Calculated properties

According to r²SCAN+rVV10, Si(Nb) in anti-NiAs-type NbN (sublattice concentration 1/18) (remark: doubtful: it includes the strain energy of another functional's geometry) has a substitution energy of 4.73 eV. According to DFT (PBEsol), Zn substituting for Al (12-fold site) in Ti2Co3Al3 in P4mm (1 in 12) has a DOS near E_F (about ±0.4 eV) of 0.641 states/eV per atom. According to DFT (r2SCAN), the (101) surface of Ti2Ge in I4/mcm (15.6 Å film) has a DOS near E_F (about ±0.2 eV) of 0.629 states/eV per atom. At the DFT-LDA level, a sheet of monoclinic SnHfSe3 in P21/m, No. 11 (1-layer-thick film) shows a calculated smallest direct gap of 0.577 eV. According to SevenNet-l3i5 (machine-learned potential), the (11-20) surface of SrAg2Te2 in P-3m1 (11.6 Å film) has a surface energy per unit area of 0.31 J/m^2. At the DFT (PBEsol) level, neutral V(Ba) in rhombohedral BaSnO3 in R-3, No. 148 (40-atom cell, μ_i = μ_i(pure element)) shows an energy of formation of 7.81 eV. At the DFT (PBEsol) level, monoclinic InGa2Al3P6 in C2, No. 5 shows a calculated smallest direct gap of 1.614 eV. At the PET-OMat-S (machine-learned potential) level, Mg2Zr2PdAuIn2 in P-4m2 shows a mixing energy relative to MgZrPdIn and MgZrAuIn in the F-43m structure of -4.493 meV atom⁻¹. At the DFT (PBEsol) level, a neutral Mg vacancy in Mg2Pd9In in P4/mmm (24-atom cell) shows a DOS near E_F (about ±0.4 eV) of 0.885 states/eV per atom. At the DFT (r2SCAN) level, ScGaN2 in C2/m shows a length of lattice vector a of 10.24 Å, a unit-cell edge length b of 3.093 Å, a lattice parameter c of 5.350 Å, a volumetric mass density of 5.664 g/cm3, an avg. NN distance r_NN of 2.135 Å and a ∠(a, c) of the conventional cell of 99.06 °. According to PBEsol+DMFT, Mo(Sn) in rhombohedral SnSb2Te4 in R-3m, No. 166 (sublattice concentration 1/4) has a largest screened d-shell local moment in the paramagnetic phase of 2.785 μ_B and a highest instantaneous on-site magnetic moment of the d electrons of 3.057 μ_B. At the DFT (r2SCAN) level, a (110) slab of monoclinic LuTaO4 in C2/m, No. 12 (11.3 Å thick film) shows a calculated smallest direct gap of 4.632 eV. At the hybrid DFT (HSE06) level, rhombohedral CaIrGaAl in R3m, No. 160 (remark: doubtful: it includes the strain energy of another functional's geometry) shows a ΔE_f of -0.68 eV per atom. At the hybrid DFT (HSE06) level, a (100) slab of monoclinic InGaTe3 in C2, No. 5 (19.1 Å thick film) (remark: doubtful: the cell's symmetry or starting geometry may have kept it from a lower structure) shows a surface energy per unit area of 0.48 J/m^2. According to DFT (r2SCAN), a (100) slab of tetragonal ThCuAsO in P4/nmm, No. 129 (7.9 Å thick film) has an electron affinity of 2.98 eV. According to TM, a sheet of monoclinic ordered W0.5Mo0.5STe in Pm, No. 6 (N = 3 layers) (remark: doubtful) has an electron affinity of 4.89 eV.